At the r2SCAN with semicore states level, an O atom (bonded to 1 In, 1 Ga and 2 Zn at 1.85 to 2.14 Å) in amorphous InGaZnO₄ quenched at 3 K/ps (quenched sample no. 3, free of defects) (remark: such values missed their lab check; a learned potential made the glass; the sign means little, as η is near 1) shows a C_Q (e²qQ/h) of ¹⁷O of 2.27 MHz.